Computed values

- ScSi₂TaO₈ in I-4m2, no. 119: mBJ hole mass (harmonic mean over directions) 2.815 m_e
- Sn3Mg2Se2Te3 in Immm: DFT (r2SCAN) hole mass (harmonic mean over directions) 0.124 m_e
- BiSbSeTe2 in R3m, sheet, 1 layer: rev-vdW-DF2 hole mass (harmonic mean over directions) 0.368 m_e
- NbTaScYO₈ in P2, no. 3: DFT (r2SCAN) hole mass (harmonic mean over directions) 2.045 m_e, energy of mixing from YScTa2O8 and YScNb2O8 in the P2 structure -0.511 meV/atom
- SrO3 in Aea2: MS1 hole mass (harmonic mean over directions) 2.337 m_e
- Zn₄CdS₄Te in C2, no. 5: DFT (r2SCAN) hole mass (harmonic mean over directions) 0.490 m_e
- NaLi₂Ba₃SbBi₂ in Amm2, no. 38: DFT (PBEsol) hole mass (harmonic mean over directions) 0.165 m_e, shear modulus (Hill average) 17.86 GPa, Young's modulus (Hill average) 44.30 GPa, highest zone-centre vibration of the computed cell 251.3 cm⁻¹, energy of mixing from Na3Ba3SbBi2 and Li3Ba3SbBi2 in the P-62m structure -1.238 meV/atom, Poisson's ratio (Hill average) 0.240
- BaSrCl4 in R-3m: rMS-RPBEl hole mass (harmonic mean over directions) 1.337 m_e
- KRbGeI4 in Cmcm: DFT (r2SCAN) hole mass (harmonic mean over directions) 0.128 m_e
- KAs2 in C2/m: r2SCAN+D3(BJ)-ATM hole mass (harmonic mean over directions) 0.535 m_e
- hafnium(IV) sulfide in R-3m, no. 166, atomically thin sheet, 1 layer: r2SCAN+D3(BJ) hole mass (harmonic mean over directions) 0.267 m_e
- CdAcPO in P4/nmm, no. 129: DFT (PBEsol) hole mass (harmonic mean over directions) 0.312 m_e
- Ga₅In₃Se₄S₄ in Pm, no. 6, atomically thin sheet, 2 layers: DFT (r2SCAN) hole mass (harmonic mean over directions) 5.723 m_e
- BaSr2Te3 in C2/c: r2SCAN+D3(BJ)+SOC hole mass (harmonic mean over directions) 0.354 m_e
- Co₂Se₂BrCl in P-1, no. 2: r2SCAN+rVV10 (remark: doubtful) hole mass (harmonic mean over directions) 2.381 m_e
- AlGaBaS₄ in P4/nbm, no. 125: DFT (r2SCAN) hole mass (harmonic mean over directions) 0.768 m_e, shear modulus (Hill average) 20.20 GPa, Young's modulus (Hill average) 50.86 GPa, elastic constant C11 59.66 GPa, elastic constant C12 17.62 GPa, elastic constant C13 16.98 GPa
- CsHgBrICl in P21/m: DFT (PBEsol) hole mass (harmonic mean over directions) 1.173 m_e, shear modulus (Hill average) 2.42 GPa, Young's modulus (Hill average) 6.39 GPa, highest zone-centre vibration of the computed cell 233.5 cm⁻¹, Poisson's ratio (Hill average) 0.319, longitudinal speed of sound in a polycrystal 1.415 km/s
- AgBC4P3N in R3m: MVS hole mass (harmonic mean over directions) 1.597 m_e
- Na2Pb2S3 in C2/m: DFT (PBEsol) hole mass (harmonic mean over directions) 0.403 m_e, shear modulus (Hill average) 13.89 GPa, Young's modulus (Hill average) 35.12 GPa, Poisson's ratio (Hill average) 0.265, longitudinal speed of sound in a polycrystal 3.047 km/s, transverse speed of sound in a polycrystal 1.724 km/s
- In₄SrBaO₈ in Pm, no. 6: DFT (PBEsol) hole mass (harmonic mean over directions) 1.447 m_e, median energy of the optical transitions 7.761 eV, energy of mixing from BaIn2O4 and SrIn2O4 in the P21/m structure 5.074 meV/atom
- BiZnK₂Cs₂Sb in R3m, no. 160: hybrid DFT (HSE06) hole mass (harmonic mean over directions) 1.272 m_e, energy of mixing from Cs2K2ZnSb2 and Cs2K2ZnBi2 in the R-3m structure 0.831 meV/atom
- PbGe₂F₆ in C2/m, no. 12: DFT (LDA) hole mass (harmonic mean over directions) 1.314 m_e
- Ta₂AlLuO₈ in P2, no. 3: DFT (r2SCAN) hole mass (harmonic mean over directions) 1.711 m_e, shear modulus (Hill average) 71.77 GPa, Young's modulus (Hill average) 192.7 GPa, Poisson's ratio (Hill average) 0.343, longitudinal speed of sound in a polycrystal 5.958 km/s, transverse speed of sound in a polycrystal 2.915 km/s
- GaIn₄P₅ in I-4, no. 82: DFT (PBEsol) hole mass (harmonic mean over directions) 0.137 m_e, shear modulus (Hill average) 35.50 GPa, Young's modulus (Hill average) 91.10 GPa, elastic constant C11 109.5 GPa, elastic constant C12 45.81 GPa
- K3ScH4F2 in P-1: DFT (r2SCAN) (remark: doubtful) hole mass (harmonic mean over directions) 1.940 m_e
- Bi₂Sb₂S₃Se₃ in Pmc2₁, no. 26, atomically thin sheet, 2 layers: HSE06+D3(BJ) (remark: doubtful) hole mass (harmonic mean over directions) 1.152 m_e
- InAlMgTe₄ in Ama2, no. 40: MGGAC hole mass (harmonic mean over directions) 0.542 m_e
- UO2F2 in R-3m, sheet, 2 layers: rVV10 hole mass (harmonic mean over directions) 6.185 m_e
- SnZnCs₂Se₄ in I-42m, no. 121: GAM hole mass (harmonic mean over directions) 0.736 m_e
- PtHfS₃Se in Pm, no. 6, atomically thin sheet, 1 layer: rVV10 hole mass (harmonic mean over directions) 0.792 m_e
- Au₃KCs₂C₆ in C2/m, no. 12: GAM hole mass (harmonic mean over directions) 0.812 m_e, energy of mixing from CsAuC2 and KAuC2 in the P4/mmm structure 9.843 meV/atom
- In₂Sc₂YN₅ in I4/mmm, no. 139: vdW-DF3-opt2 hole mass (harmonic mean over directions) 0.325 m_e